Computed values

Formula; System; Theory; Length of the new Si-Si bond in the product [Å]; Length of the new Cl-Si bond in the product [Å]
otherwise Cl-passivated Si(001)-2×1 surface; reaction SiH2Cl2(g) → SiH2Cl* + Cl* (dissociative adsorption) at the two atoms of one dimer (bare Si and bare Si), 2.36 nm² cell; r2SCAN+rVV10; 2.37; 2.06